Calculated properties

r²SCAN ΔSCF on r²SCAN+rVV10 geometries predicts that a surface Hf atom (bonded to 6 O, and to Cl of the adsorbate; 3.1 Å below the adsorbate-free surface's top heavy atom) beside intact adsorbed InCl3 on HfO2 (amorphous, 6.7 surface OH per nm²) (coverage 0.84 per nm²) (remark: its lab check passed, but had no case like this; one small patch, and a learned potential made the glass; less sure for a transition metal in a compound) has a hafnium 4f7/2 core-electron binding energy shift (ΔCEBE) from the same level in the substrate of 0.65 eV, an initial-state Hf 4f7/2 chemical shift referenced to the substrate signal of 0.61 eV and a final-state component of the Hf 4f7/2 CLS (referenced to the substrate line) of 0.04 eV.